Calculated properties

- FeCoO4 (space group P2/m): r²SCAN+rVV10 magnetic moment 0.50 μ_B/atom
- FeNbO2Se2 (space group P2/m, monoclinic), freestanding sheet, 2 layers: rev-vdW-DF2 magnetic moment 0.47 μ_B/atom
- FeCo4 (space group C2/m, monoclinic): PBEsol magnetic moment 1.79 μ_B/atom [expt.: Fe0.2Co0.8 (alloy): saturation moment per atom 1.95 μB]
- Li6VBr2Cl6 (space group Fm-3m): PBE magnetic moment 0.20 μ_B/atom
- hexagonal iron telluride(11-20) slab (space group P6_3/mmc, hexagonal), 8.0 Å film: PBEsol magnetic moment 0.76 μ_B/atom
- MnFePt6 (space group Fm-3m, cubic): LDA (remark: not the ground state) magnetic moment 1.05 μ_B/atom
- CuNi3, (111)-oriented film, about 8 Å thick, with Ag for the outermost Cu: r2SCAN magnetic moment 0.47 μ_B/atom
- pyrochroite H2MnO2 (space group P-3m1), sheet, 1 layer: LDA+U (remark: not the ground state) magnetic moment 1.00 μ_B/atom
- Mn3Al (space group Fm-3m, cubic): LDA (remark: not the ground state; doubtful: the run may have ended in a false, metastable or unconverged electronic or spin state) magnetic moment 0.45 μ_B/atom
- MgCdCuO3 (space group Cm, monoclinic): PBEsol magnetic moment 0.11 μ_B/atom
- CoFe (space group P21/m), (010) surface, 8.0 Å film: PBE magnetic moment 2.28 μ_B/atom
- L10 NiFe(110) slab (space group P4/mmm, tetragonal), 3.6 Å film: PBE magnetic moment 1.81 μ_B/atom
- IrCo3Ru2 (space group P-3m1), (10-10) surface, 6.8 Å film: PBEsol magnetic moment 0.83 μ_B/atom
- NiAs-type CrSb (space group P63/mmc), (10-10) surface, 13.9 Å film: r2SCAN (remark: doubtful: a reported test of magnetic order or of stability may not show what is said of it) magnetic moment 1.53 μ_B/atom
- rutile VO2 (space group P42/mnm), (100) surface, 13.7 Å film: PBE magnetic moment 0.33 μ_B/atom
- InCo (space group Pm-3m), (110) surface, 8.7 Å film: vdW-DF-cx magnetic moment 0.13 μ_B/atom
- Heusler MnCo2Si(110) slab (space group Fm-3m, cubic), 3.9 Å film: LDA magnetic moment 1.07 μ_B/atom
- Sr2FeO3Cl(100) slab (space group P4/nmm, tetragonal), 5.8 Å film: HSEsol (remark: not the ground state) magnetic moment 0.71 μ_B/atom
- MoMn(010) slab (space group Cmmm, orthorhombic), 10.6 Å film: PBEsol (remark: doubtful) magnetic moment 0.67 μ_B/atom
- Ru4CoNiAl6(010) slab (space group Cmmm, orthorhombic), 18.5 Å film: r2SCAN magnetic moment 0.06 μ_B/atom
- PdNi2(11-20) slab (space group P-3m1, trigonal), 5.2 Å film: PBEsol magnetic moment 0.62 μ_B/atom
- Mn2ZnAl (space group P4/mmm): PBEsol magnetic moment 1.26 μ_B/atom
- iron diantimonide, (001)-oriented film, about 8 Å thick: PBE magnetic moment 0.55 μ_B/atom
- TaMn2Al (space group Fm-3m), (110) surface, 8.4 Å film: PBEsol magnetic moment 0.73 μ_B/atom